gas-phase dissociative electron attachment e⁻ + Hdmamp → CH2NMe2⁻ + (CH3)2COH, parent molecule: 1-dimethylamino-2-methyl-2-propanol by B2GP-PLYP-D3(BJ)//ωB97X-D3(BJ) (remark: not checked against measurements) -> thermochemical onset at 0 K 3.50 eV
HfO2 with the monoclinic P21/c structure and dual cation substitution by La (6.25%) and Nb (6.25%), stress-free, Hf28La2Nb2O64 SQS supercell, one configuration by DFT (r2SCAN) (remark: not checked against measurements) -> energy difference from the polar Pca2_1 phase, E − E(Pca2_1) -39.6 meV per formula unit
interstitial Zn atom in porous organosilicate glass (SiCOH) with two methyls per three Si atoms, defect charge 0, ensemble average over cells by DD-PBE0 on r²SCAN geometries (remark: not checked against measurements; the glass is a bond-switching model) -> barrier to diffuse 10 Å from its lowest-energy site 0.04 eV
clean Co(0001), reaction Hf(NMe2)4 → Hf(NMe2)3* + NMe2* (Hf(NMe2)4 = tetrakis(dimethylamido)hafnium) at a full inhibitor layer of 3-hexyne (bound by hexyne → C6H9* + ½ H2; 3.4 per nm²), 1.47 nm² periodic slab, gas held at 10 Pa by transition-state theory on optB88-vdW//r²SCAN+rVV10 (remark: not checked against measurements; from a constrained structure, not a true saddle; the final products' energy is unknown; with estimated vibrations) -> log10 of net reaction events per site per second at 150 °C, disregarding competing reactions -38.4, log10 of net reaction events per site per second at 250 °C, disregarding competing reactions -32.1, log10 of net reaction events per site per second at 350 °C, disregarding competing reactions -27.8
the gas-phase reaction WCp2H2 → WCpH2 + Cp by ωB97M(2)//PBE0-D3(BJ) (remark: not checked against measurements; far from the other functionals; a ground state's spin is unsure) -> bond dissociation enthalpy, ΔH_298 580.7 kJ mol⁻¹
gaseous GaCl2(OtBu), name: (tert-butoxo)dichlorogallium by ωB97M-V without VV10//ωB97X-D3(BJ) (remark: not checked against measurements) -> static electronic polarizability (αxx + αyy + αzz)/3 16.1 Å³
hydroxylated rutile SnO2(110) with terminal OH at 4.7 nm⁻² and bridging OH at 4.7 nm⁻², reaction OH* + CF3COOH → O2CCF3* + H2O (surface group's replacement), slab model with a 1.29 nm² lateral cell by r²SCAN+rVV10 (remark: sensitive to the slab's thickness) -> d(H–O) at the TS (bond formed) 1.03 angstrom, d(Sn–O) at the TS (bond formed) 2.57 angstrom, R(O-H) in the transition-state geometry, bond broken 1.53 angstrom, R(Sn-O) in the transition-state geometry, bond broken 2.38 angstrom, lower bound on the imaginary mode frequency at the first-order saddle point 83 cm-1
aqueous cleavage of the Sn-O bond of Sn(OH)3-OIn(OH)2(H2O) (a cluster model of an oxide of In, Ga, Zn or Sn, such as IGZO or ITO) by HCl, via initial addition of the incoming ligand to the metal, 1 M etchant as a preformed complex, 3 added explicit waters by ωB97M-V/SMD//B3LYP-D4 (remark: this method missed its lab check; includes the metal's uptake of water; the metal may hold too few waters; forms with a further bridge, which can be much lower, were left out) -> reactant complex (RC) electronic energy relative to infinitely separated reactants -203.4 kJ mol⁻¹, electronic energy of transition state 1 (tin–chlorine bond formation) referenced to the infinitely separated reactants -188.2 kJ mol⁻¹, relative electronic energy of the intermediate with the bond uncleaved and a new ligand other than water at the metal center (separated reactants = 0) -215.9 kJ mol⁻¹, TS2 electronic energy (Sn-O bond breaks, vs. free reactants) -157.4 kJ mol⁻¹, electronic energy change from the isolated reactants to the product complex -169.3 kJ mol⁻¹